Calculated properties

* alpha-tetraphosphorus heptasulfide: r²SCAN+rVV10 formation energy -0.22 eV/atom [experimental value: formation enthalpy -257.4 kJ/mol (298 K)]
* trigonal CaGeN in P-3m1, no. 164: HSE06 theoretical band gap 0.00 eV
* thortveitite-type In2Ge2O7 in C2/m: r2SCAN density 5.66 g/cm³, energy above competing phases -5 meV/atom, cohesive energy 4.79 eV/atom
* tetragonal cadmium carbodiimide (CdCN2) in I-42d, no. 122: HSE06 theoretical least direct gap 4.11 eV, theoretical band gap with spin-orbit coupling 3.78 eV
* Cr7C3 in Pnma, (102) surface, no spin: PBEsol surface energy 3.40 J/m2
* tetragonal As4CdMgSi2 in I-4, no. 82, (102)-oriented surface: r2SCAN surface energy 0.71 J/m2
* Ga4SnSb2Se in I-4: HSE06 theoretical least direct gap 0.44 eV, theoretical band gap with spin-orbit coupling 0.24 eV
* Ag8Cd4Ge3NbTe12Se4 in Cm: r²SCAN+rVV10 (remark: the magnetic order is undecided) largest atomic moment 0.61 μB, magnetisation 0.01 T, lead of parallel spins over the best other order -11 meV per magnetic atom